* ordered Mg₀.₅Zn₀.₅S₀.₅Se₀.₅ in P3m1, (112̄0) facet, 6.0 Å thick: PBE valence band maximum below the vacuum level 6.1 eV
* ordered PbS₀.₅Se₀.₅ in P3m1, (112̄0) facet, 10.1 Å thick: SCAN valence band maximum below the vacuum level 4.6 eV
* Rb2ClBr in P4/mmm, (110) surface, 5.8 Å film: PW91 valence band maximum below the vacuum level 5.5 eV
* In₅GaTe₆, nanosheet: PBE valence band maximum below the vacuum level 5.4 eV
* beta-vanadium(V) oxide, nanosheet, 2-layer stack: HSEsol valence band maximum below the vacuum level 9.9 eV
* BeZn₂S₃ in P3m1, (112̄0) facet, 7.3 Å thick: r2SCAN valence band maximum below the vacuum level 6.5 eV
* Bi₂Te₂Se in R3̄m, nanosheet, 2-layer stack: HSE06 valence band maximum below the vacuum level 5.3 eV
* PtPdSe₂S₂ in Pc, nanosheet, 2-layer stack: LDA valence band maximum below the vacuum level 5.3 eV
* MgBeO₂ in P3m1, (112̄0) facet, 10.5 Å thick: PBEsol valence band maximum below the vacuum level 5.3 eV
* rutile germania in P4₂/mnm, (1 0 0) facet, 6.7 Å thick: PBE valence band maximum below the vacuum level 8.4 eV
* magnesium metasilicate, (001)-cut slab, ~7 Å thick, outermost O replaced by Se: vdW-DF-C09 valence band maximum below the vacuum level 5.0 eV
* brookite titanium dioxide, (0 1 0) facet, 13.8 Å thick: HSE06 valence band maximum below the vacuum level 8.8 eV [measured: TiO2 (phase not stated): ionisation energy = 7.3 eV]
* GaAl2As3 in Imm2, (100) surface, 4.0 Å film: HSE06 valence band maximum below the vacuum level 6.0 eV
* ordered Cd₀.₈Zn₀.₂Te in R3m, (112̄0) facet, 4.5 Å thick: r2SCAN valence band maximum below the vacuum level 5.6 eV
* zinc-blende cadmium telluride in F4̄3m, (1 1 0) facet, 13.9 Å thick: r²SCAN+D4 valence band maximum below the vacuum level 5.5 eV [measured: ionisation energy = 5.78 eV ((110) face, photothreshold)]
* B3 aluminum antimonide, (1 1 0) facet, 8.8 Å thick: rVV10 valence band maximum below the vacuum level 4.9 eV [measured: ionisation energy = 5.22 eV (single crystal, (110) face, 2e+17 carriers per cm³, 300 K, p-type, photoemission threshold)]
* LaSO in Cmce, (110) surface, 8.0 Å film: LDA valence band maximum below the vacuum level 3.7 eV
* Hg₂ZnTe₃ in Imm2, (0 1 0) facet, 20.6 Å thick: PBEsol+D3 valence band maximum below the vacuum level 5.0 eV
* ordered Sn₀.₅Si₀.₅O₂ in I4₁/amd, (1 1 0) facet, 7.0 Å thick: PBE+D3(BJ) valence band maximum below the vacuum level 7.8 eV
* NaCl-type sodium iodide, (1 1 0) facet, 4.5 Å thick: HSE06 valence band maximum below the vacuum level 6.5 eV [measured: NaI (Fm-3m): ionisation energy = 7.26 eV (photoelectric threshold)]
* NaBaP in P-62m, (10-10) surface, 6.8 Å film: PBE valence band maximum below the vacuum level 2.6 eV
* Na2CoRuO4 in C2/m, (010) surface, 6.1 Å film: PBE valence band maximum below the vacuum level 3.4 eV
* ordered In₀.₅Ga₀.₅Se₀.₅Te₀.₅ in R3m, nanosheet, layer number N = 1: PBE+D3(BJ) (remark: doubtful) valence band maximum below the vacuum level 4.9 eV
* AlN in F-43m, (110) surface, 9.3 Å film: HSE06 valence band maximum below the vacuum level 6.4 eV [measured: AlN (P63mc): ionisation energy = 9.5 eV (air-exposed epitaxial film, unchanged after sputter and anneal, synchrotron ARUPS)]